First-principles data

fluorinated wurtzite ZnO(0001), with 5.6 bridging F per nm², recoil ejection of ZnF from the surface, kick along the outward normal to the group ZnF as a whole with ligands that it shared with its neighbours, which has 3 Zn-O, 1 Zn-F and 2 F-Zn bonds to the surface and whose Zn lies 1.10 Å below the highest atom, 1.08 nm² cell at 0 K | r2SCAN meta-GGA | mean Zn–O anchoring bond length, pre-kick: 2.03 Å | pre-kick Zn-F surface-attachment bond length: 2.19 Å | mean F–Zn anchoring bond length, pre-kick: 2.15 Å | r(Zn–F) within the group, before the kick: 2.17 Å | group Bader charge q_Bader before recoil: 0.58 e | net Bader charge of the kicked zinc atom prior to recoil: 1.36 e